First-principles data

Q: What does r2SCAN+rVV10 give for a Co atom (bonded to 3 C and N, and to 3 Mo of the surface) of intact adsorbed Co(CO)3(NO) on bare Mo(110) slab (0.89 nm⁻² coverage)?
A: The shortest Co–C bond length is 1.76 Å, the length of the longest cobalt–carbon bond is 1.84 Å, the interatomic distance between bonded Co and N atoms is 1.88 Å, the shortest Co–Mo bond length to the surface is 2.56 Å, the longest Co–Mo bond length to the surface is 2.62 Å and the height above the topmost non-hydrogen atom of the adsorbate-free surface is 2.0 Å.